Calculations on Ge2N7Ti4 (P-3m1) (substrate: SiC(0001)) with r²SCAN yield a lattice mismatch strain on 4H-SiC(0001) (best simple match) of 1.7 %, a misfit strain for the best symmetry-preserving match to 4H-SiC(0001) of 1.7 %, an epitaxial strain on 4H-SiC(0001) at the optimal symmetry-conserving simple lattice match of 1.7 % and a minimal coincident interface area (MCIA) with 4H-SiC(0001) at 2% tolerance of 8 Å².
With r²SCAN, we obtain for wurtzite LaN (P63mc) a clamped-ion dielectric permittivity ε(∞) of 6.55, a lowest optical phonon frequency at Γ of 94 cm^-1, a highest zone-centre vibrational frequency including the LO shift of 539 cm^-1 and a mean polar phonon frequency of 314 cm^-1.